hafnia, struck O lattice atom, monoclinic baddeleyite structure, axes a < b < c, β = 99°, bonded to 4 Hf, 192-atom cell at 0 K, kicked about 3° off the line of one of its bonds, towards that neighbour, 3° from pointing at a bonded neighbour, 53° from the c axis, on a line that passes 0.1 Å from the Hf atom 2.1 Å ahead by r2SCAN molecular dynamics (remark: not checked against measurements) → energy stored in the relaxed damage (after a recoil of 35.7 eV) 4.92 eV
hexagonal silicon carbide (P6_3mc), struck C lattice atom, 4H stacking, struck atom on one of the non-equivalent sites with 4 Si first neighbours, 0 K cell of 192 atoms, knock-on direction [-0.03 -0.97 1 0.8], tilted 57° from the vector to a bonded neighbour, Si atom 4.1 Å ahead along the recoil line and 1.6 Å off it, individual trajectory with 22.6 eV initial kinetic energy by PBEsol on r2SCAN geometries (remark: not checked against measurements) → energy stored in the relaxed damage 10.66 eV
cubic carbon (Fd-3m), struck C lattice atom, primary knock-on atom with 4 bonds to C, given 39.1 eV of kinetic energy along [-1 -0.52 -0.09], 43° from head-on with a bonded neighbor, aimed 0.8 Å wide of the C atom 2.4 Å ahead, one 184-atom simulation at 0 K by RPBE on r2SCAN geometries (remark: not checked against measurements) → energy stored in the relaxed damage 11.40 eV
silicon nitride, struck N lattice atom, β-Si3N4 structure, on a threefold axis, bonded to 3 Si, 182-atom cell at 0 K, kicked along [-0.73 0.22 0.51 1], 40° from pointing at a bonded neighbour, on a line that passes 0.4 Å from the Si atom 4.3 Å ahead, one trajectory after a recoil of 15.7 eV by r²SCAN (remark: not checked against measurements) → energy stored in the relaxed damage 6.24 eV
cubic magnesium oxide (Fm-3m), struck Mg lattice atom, primary knock-on atom with 6 bonds to O, given 61.6 eV of kinetic energy along [0.39 -0.47 -1], 32° from head-on with a bonded neighbor, aimed 1.1 Å wide of the O atom 1.8 Å ahead, one 184-atom simulation at 0 K by PBEsol on r2SCAN geometries (remark: not checked against measurements) → energy stored in the relaxed damage 9.28 eV
cubic gallium arsenide (F-43m), struck As lattice atom, PKA bonded to 4 Ga, 144-atom supercell, T = 0 K, recoil about 3° off [111] and 68° from the direction to a bonded neighbor, impact parameter 2.1 Å with the Ga atom 4.2 Å ahead, single trajectory at a PKA energy of 11.9 eV by RPBE on r2SCAN geometries (remark: not checked against measurements) → energy stored in the relaxed damage 5.77 eV
disilicon dinitride oxide, struck N lattice atom, sinoite-type, a > b > c, coordinated by 3 Si, 200-atom cell, T = 0 K, initial velocity along [0.34 0.45 -1], 51° from a bond vector toward a neighbor, aimed to miss the Si atom 1.1 Å ahead by 1.3 Å, one run at a recoil energy of 17.2 eV by r²SCAN (remark: not checked against measurements) → energy stored in the relaxed damage 9.88 eV
silica, struck O lattice atom, α-quartz structure, PKA coordinated by 2 Si, 180-atom supercell, T = 0 K, recoil directed away from a bonded neighbor ~3° off that bond axis, 43° from the direction to a bonded atom and 109° from the c axis, impact parameter 1.1 Å to the Si atom 1.2 Å ahead by r2SCAN molecular dynamics (remark: not checked against measurements) → energy stored in the relaxed damage (after a recoil of 18.8 eV) 8.23 eV, energy stored in the relaxed damage (after a recoil of 20.6 eV) 7.76 eV
hexagonal aluminum nitride (P6_3mc), struck Al lattice atom, B4 (wurtzite) structure, knock-on atom with 4 bonds to N, 192-atom box at 0 K, impulse about 3° from directly away from one first neighbour and 67° from directly towards a first neighbour, at 72° to the c axis, Al atom at forward distance 4.2 Å and lateral offset 1.3 Å, one simulation with 29.7 eV initial kinetic energy by r²SCAN (remark: not checked against measurements) → energy stored in the relaxed damage 11.58 eV
SiGe (F-43m), recoiling Si atom, bonded to 4 Ge, 144-atom cell at 0 K, kicked about 3° off [-1-1-1], 68° from pointing at a bonded neighbour, on a line that passes 2.1 Å from the Ge atom 4.1 Å ahead by r2SCAN molecular dynamics (remark: not checked against measurements) → energy stored in the relaxed damage (after a recoil of 9.95 eV) 7.02 eV
aluminum oxide, struck O lattice atom, corundum structure, PKA coordinated by 4 Al, 190-atom supercell, T = 0 K, recoil direction about 3° from [11-20] and 24° from the direction to a bonded neighbor, impact parameter 0.2 Å with the O atom 4.8 Å ahead, single trajectory at a PKA energy of 42.8 eV by RPBE on r2SCAN geometries (remark: not checked against measurements) → energy stored in the relaxed damage 11.25 eV
tungsten disulfide, struck S lattice atom, 2H polytype, bonded to 3 W, 150-atom cell at 0 K, at r2SCAN+rVV10's lattice, kicked about 3° off the line of one of its bonds, away from that neighbour, 98° from pointing at a bonded neighbour, 133° from the c axis, on a line that passes 0.3 Å from the S atom 4.8 Å ahead by r2SCAN molecular dynamics (remark: not checked against measurements) → energy stored in the relaxed damage (after a recoil of 9.95 eV) 6.53 eV